{"compound": "tetragonal AuInAg2", "space_group": "P4/mmm", "method": "DFT (r2SCAN)", "remark": "without LO-TO splitting", "ω_max(Γ) [cm⁻¹]": 141}
{"compound": "tetragonal ScMnAsO", "space_group": "P4/nmm", "system": "+0.5% biaxial strain parallel to (001)", "method": "CHGNet 0.3.0 (machine-learned potential)", "remark": "without LO-TO splitting", "ω_max(Γ) [cm⁻¹]": 472}
{"compound": "orthorhombic HfZrCr2Mo2", "space_group": "Imm2", "method": "AM05", "density of states N(E) averaged over approximately EF ± 0.4 eV [states/eV per atom]": 0.722}
{"compound": "monoclinic Zn2Ge2P3Sb", "space_group": "C2", "method": "DFT (r2SCAN)", "remark": "without LO-TO splitting", "ω_max(Γ) [cm⁻¹]": 371}
{"compound": "rhombohedral copper trifluoride", "space_group": "R-3c", "method": "HSE12", "remark": "doubtful", "calculated E_gap [eV]": 0.0}
{"compound": "triclinic Hg4Zn4Se7S", "space_group": "P1", "method": "DFT-LDA", "ΔEf [eV/atom]": -0.5}
{"compound": "Fr2MoOI5", "space_group": "I4mm", "system": "-3% uniaxial strain along [110]", "method": "DFT (r2SCAN)", "remark": "not the ground state", "maximum site-projected spin moment [Bohr magnetons]": 0.462, "strain energy per atom [meV per atom]": 1.132, "longitudinal stress in uniaxial tension (+) or compression (−) [GPa]": -0.261}
{"compound": "GaAl3N4", "space_group": "R3m", "system": "-2% biaxial strain in the (0001) plane", "method": "CHGNet 0.3.0+D3(BJ) (machine-learned potential)", "atomic volume [Å3/atom]": 10}